First-principles data

crystal; space group; case; theory; computed E_gap [eV]
C8H2F4O4; C2/m; at 4.5 GPa; DD-RSH-CAM; 7.21